ZrGeO4 (space group I41/a), (001) surface, 7.9 Å film
functional: HSE06@PBE
theoretical direct band gap: 5.973 eV